## gas-phase dissociative electron attachment e⁻ + Hf(allyl)(NMe2)3 → Hf(NMe2)3⁻ + allyl
ωB97M-V//ωB97X-D3(BJ) results
remark: not checked against measurements
thermochemical threshold energy at 0 K: 2.96 eV